Hf2SrBaO6 [Fm-3m] | DFT-LDA | me* 0.45 m₀
Ga2Al2P2AsSb [C2], (1,1) superlattice | DFT (PBEsol) | me* 0.15 m₀
BaSrTi2O6 [P4/mmm], 1 + 1 superlattice | DFT-LDA | me* 0.55 m₀
Cd3ZnS2Te2 [Pm] | DFT (PBE) (remark: doubtful: the gap is so narrow that the bands may be inverted) | me* 0.06 m₀